| compound | symmetry | theory | E_form [eV/atom] |
|---|---|---|---|
| NiTaVO₆ | C2/m, monoclinic | DFT-r2SCAN | -2.4 |
| Na₂CuAgH₄ | Pmn2₁, orthorhombic | HSE06+D3 | -0.1 |